HSE06-D3(BJ)//r2SCAN+rVV10 gives the reaction SiH4(g) + NH2* → NH(SiH3)* + H2(g) (exchange with a surface group; the two bonds swap partners) at a surface Ga atom on GaN(0001) with H background coverage around the reaction site (0.75 ML H coverage, H on an adjacent Ga, 1.05 nm² surface cell) (remark: not checked against measurements; a higher saddle may lie on the way; the saddle covers only a later part of the step; the saddle covers only part of the step; the surface rearranged as it relaxed) a reverse barrier from the adsorbed products of 0.39 eV.